DFT (PBEsol) gives a slab model of the (10-10) surface of nickel telluride (NiTe2) (about 10 Å thick, with iodine in place of the outermost tellurium) a computed band gap of 0.00 eV.

DFT (LDA) gives ordered Hf0.5Zr0.5NbN2 (No. 25) a computed band gap of 0.00 eV.

DFT (LDA) gives a (111)-oriented surface of bcc In (20.4 Å thick) a computed band gap of 0.00 eV. Experiment gives bulk In (phase not stated) a band gap of 0 eV (a metal, no gap).

DFT (PBEsol) gives cubic perovskite SrTaO3 (No. 221) a computed band gap of 0.00 eV.